| Compound | Symmetry | System | Method | Remark | Result |
|---|---|---|---|---|---|
| N3 Sc2 Y1 | C2/m | oxygen substitutional on nitrogen (site 3 of 4), on 1 of 12 sublattice sites | PBE+rVV10L | - | calculated HOMO-LUMO gap 0.000 eV |
| As1 Ga3 P1 Sb1 | P3m1 | tin substitutional on gallium (next to 1 P and 3 Sb), 16.7% Sn doping | r²SCAN+D3(BJ) | - | calculated HOMO-LUMO gap 0.000 eV |
| Cd1 O6 Zn5 | P3m1 | neutral oxygen vacancy (site 5 of 6), periodic cell with 36 atoms | PBE0@PBE | - | calculated HOMO-LUMO gap 1.329 eV |
| Pd1 Te2 | Pa-3 | neutral tellurium vacancy, periodic cell with 24 atoms | r²SCAN+rVV10 | doubtful | calculated HOMO-LUMO gap 0.000 eV |
| ScVSi2 | Pmn21 | - | DFT-PBE | - | calculated HOMO-LUMO gap 0.000 eV |
| Cd2 Mg1 S3 Te1 Zn1 | Pm | thallium substitutional on cadmium (next to 3 S and 1 Te), on 1 of 8 sublattice sites | HSE06+D3(BJ) | - | calculated HOMO-LUMO gap 0.393 eV; total magnetization of the cell 1 Bohr magnetons; largest local magnetic moment (spin contribution) 0.177 Bohr magnetons |
| Al1 B1 N2 | Cm | carbon substitutional on nitrogen (site 5 of 6), on 1 of 18 sublattice sites | HSE06@PBE | - | calculated HOMO-LUMO gap 1.581 eV; largest local magnetic moment (spin contribution) 0.208 Bohr magnetons |
| As2 Ga1 In3 P2 | Pm | neutral interstitial phosphorus, periodic cell with 32 atoms | DFT-PBE | doubtful: the moment doesn't fit the electron count, so bands are partly filled on this k-mesh | calculated HOMO-LUMO gap 0.000 eV |